| Formula | Symmetry | Theory | Remark | Result |
|---|---|---|---|---|
| Al4TeSeS2 | Cm | rev-vdW-DF2 | - | median optical transition energy E_med 4.926 eV |
| AlIn2N2As | Imm2 | SOGGA | doubtful: it includes the strain energy of another functional's geometry | enthalpy of formation -0.24 eV/atom |